transition-state theory on rev-vdW-DF2//r2SCAN+rVV10 predicts that the reaction [C4H9O3P]H* + HfCl4 → [C4H9O3P]HfCl3* + HCl at a full inhibitor layer of butylphosphonic acid (bound by BuPO3H2 → PC4H10O3* + ½ H2; 5.6 per nm²), less one molecule per cell, on TiN (100), bare (1.78 nm² periodic slab, gas held at 10 Pa) (remark: not checked against measurements; an unconfirmed saddle; with estimated vibrations) has an Ea(from adsorbed state, 250 °C) in the Arrhenius rate law of 1.84 eV, a log10 of the surface reaction rate constant relative to the adsorbed state, k in s⁻¹, T = 250 °C of -6.1, a lg(k_rev/s⁻¹), T = 250 °C of 7.5 and a log10 of the reaction probability at 250 °C of -20.0. r2SCAN + T-matrix and Boltzmann transport predicts that a Sb dopant on an In site in indium gallium zinc oxide (space group R3m) (ordered structure, charge state +2, phonon-carrier scattering neglected, defect concentration 1×10²⁰ cm⁻³, directionally averaged) (remark: this method missed its lab check on dopants that give free carriers; the defect's scattering is probably a little low; the real, disordered material conducts heat much less well) has a LTC at room temperature with a 20 nm boundary MFP of 5.28 W/m·K, a LTC at room temperature with a 100 nm boundary MFP of 9.29 W/m·K and a LTC at room temperature with a 1000 nm boundary MFP of 15.8 W/m·K. PBEsol predicts that one Mo atom adsorbed on two epitaxial Mo monolayers constrained to the in-plane lattice of their W(110) substrate (remark: the same calculation in r2SCAN+rVV10 missed its lab check on metal adatoms; the added element's arrangement is assumed) has an energy of adsorption from the free atom (negative for stable adsorption) of -5.873 eV. ωB97M-V//r2SCAN+rVV10 with a CCSD(T) cluster correction gives the reaction PH3(g) + H* → PH2* + H2(g) (exchange with a surface group; the two bonds swap partners) at a surface Si atom on H-terminated Si(001)-(2×1) under −1.5% in-plane strain (2.29 nm² simulation cell) (remark: not checked against measurements) an E_ads of the unreacted molecule (negative = bound) of -0.25 eV, a reaction energy with both reactants and products at infinite separation of -0.24 eV, an energy of reaction from isolated reactants to adsorbed products, before any product desorbs of -0.29 eV and an energy required to desorb the gaseous product of 0.04 eV. optB88-vdW//rev-vdW-DF2 predicts that the surface reaction HF(ads) → F(ads) + H(ads) on Si-terminated C49-phase TiSi2(021) (a < c < b setting) (remark: the same calculation in rev-vdW-DF2 missed its lab check) has an activation energy (Ea) relative to the adsorbed reactant state of 0.04 eV and a saddle-point energy with respect to the gaseous reactant of -0.22 eV. r2SCAN predicts that the (-9 3 4)/(-5 -1 20) asymmetric GB (θ = 60°) of MoSi2 (C11b) (remark: a lower structure may exist) has a largest-hole radius (distance to nearest atomic nucleus) of 2.07 angstrom. r2SCAN-D4//ωB97X-D3(BJ) gives the gas-phase dissociative ionization e⁻ + Al(CH2SiMe3)Cl2 → Al(CH2SiMe3)Cl⁺ (rearranged) + Cl + 2 e⁻ (remark: not checked against measurements) a thermochemical reaction threshold ΔE(0 K) of 11.31 eV. r2SCAN+rVV10 predicts that a surface Al atom (bonded to 3 O, and to N of the adsorbate; 0.4 Å above the adsorbate-free surface's top heavy atom) beside intact adsorbed SiMe3(NMe2) on Al2O3(0001) (α phase, clean surface) (adsorbed at an areal density of 0.73/nm²) has an Al–O bond length of 1.73 angstrom and an Al–N bond length to the adsorbate of 1.99 angstrom. r2SCAN+rVV10 gives Ru(EtCp)2 adsorbed on bare Ni(111) (not dissociated, surface concentration 1.20E14 cm-2) (remark: partly dissociated, with a bond stretched by over 18%) a surface distortion energy of 0.20 eV, an adsorbate distortion energy of 5.85 eV, an interaction energy of the deformed adsorbate and surface of -7.35 eV and a nonlocal dispersion contribution to the adsorption energy of -1.43 eV. optB88-vdW//rev-vdW-DF2 predicts that the reaction TaBr4* → TaBr3* + Br* on Al-terminated Al3Ta(110) (remark: this method puts whole depositions too far uphill) has a reaction energy at infinite separation of the adsorbed species of -0.09 eV. LAK on r2SCAN geometries gives an In atom (bonded to 6 O; 3.44 Å from the defect) at interstitial H (charge -1; as a hydroxyl; nearest metals Zn at 2.3 Å, In at 2.6 Å, In at 2.7 Å, In at 3.0 Å and In at 3.0 Å) in amorphous 2:1:1 indium-gallium-zinc oxide (remark: such values missed their lab check, which had only other elements; a learned potential made the glass; it may ionize in a larger cell; metals trap two of the electrons, and in HSE06 such forms are almost never as stable as charge +1) a ¹¹⁵In quadrupolar coupling constant C_Q of 268 MHz. a collision-limit estimate on ωB97M-V//PBE0-D3(BJ) predicts that the gas-phase reaction W(CO)5(NCMe) → W(CO)5 + MeCN (NCMe: acetonitrile) (remark: not checked against measurements) has a log₁₀ of the upper-bound high-pressure-limit rate coefficient in s⁻¹ at 200 °C of 2.8, a log₁₀ of the upper-bound high-pressure-limit rate coefficient in s⁻¹ at 300 °C of 5.5 and a log₁₀ of the upper-bound high-pressure-limit rate coefficient in s⁻¹ at 400 °C of 7.4.